First-principles data

Rh2Ga [I4/mmm] by r2SCAN => energy width ΔE of the hyperbolic window 0.00 eV, ⟨ε2^inter⟩ (800–2500 nm) 39